1. AlCo7La12 (space group No. 148): r2SCAN elastic constant (C11) 46.1 GPa, elastic constant (C12) 18.8 GPa, elastic constant (C13) 15.4 GPa, elastic constant (C33) 58.1 GPa, elastic constant (C44) 10.5 GPa, elastic constant (C14) -4.7 GPa